Simulation summary

r2SCAN+rVV10 gives Cd(0001) on a wurtzite-type BeO(10−10) substrate a spacing of 2.98 Å. r2SCAN+rVV10 predicts that Au(001) on a SiO2(0001) (quartz type) substrate has a spacing of 3.01 Å. r2SCAN+rVV10 gives Au(111) on a rock salt-type NaF(001) substrate a spacing of 2.99 Å. r2SCAN+rVV10 gives Nb(110) on an orthorhombic perovskite-type NaTaO3(010) substrate a spacing of 2.39 Å.